{"compound": "Ga7Ti2V7O32", "space_group": "P1", "method": "Meep, on r2SCAN with the gap of HSE06", "wire-grid PER at 193 nm [dB]": 51.3, "transmittance of the wire-grid polariser at a wavelength of 193 nm [%]": 28}
{"compound": "orthorhombic In4GaN5 (indium gallium nitride)", "space_group": "Cmc2_1", "system": "gap: G0W0, wavelength: 193, period: 100, width: 30, height: 150", "method": "Meep, on r2SCAN with the gap of G0W0@r2SCAN", "wire-grid PER at 193 nm [dB]": 43.8, "transmittance of the wire-grid polariser at a wavelength of 193 nm [%]": 28}